Q: What does r2SCAN0 give for Li2BaCl4 (I422, no. 97) (remark: the crystal is unstable)?
A: The width of the voltage window against Li is 4.03 V.